Simulation summary

[HSE06 hybrid DFT] 4H-SiC, nitrogen-arsenic pair (N_i–As_Si), 4H polytype, charge +1, spin 1/2, on the quasi-cubic site of Si, about C1 symmetry, nucleus: C with 3 Si at 1.87 to 1.92 Å and 1 As at 1.89 Å, 2.84 Å from the atom with the most spin: smallest-magnitude principal component of the carbon-13 HFC tensor = 10.3 MHz, ¹³C hyperfine tensor eigenvalue with the second-largest absolute value = 10.5 MHz, ¹³C hyperfine principal value A_zz (largest in magnitude) = 19.4 MHz, core polarisation term of the ¹³C isotropic HFCC = -2.59 MHz
[HSE06 hybrid DFT] C in Fd-3m, no. 227, fluorine on a lattice site (FC), charge 0, spin 3/2, about C3v symmetry, nucleus: C with 4 C at 1.53 to 1.55 Å, 2.32 Å from the atom with the most spin, mean of 6 alike (remark: a state with opposed spins is lower; not HSE06's ground state): smallest-magnitude principal component of the carbon-13 HFC tensor = 11.5 MHz, ¹³C hyperfine tensor eigenvalue with the second-largest absolute value = 11.7 MHz, ¹³C hyperfine principal value A_zz (largest in magnitude) = 16.0 MHz, core polarisation term of the ¹³C isotropic HFCC = -1.17 MHz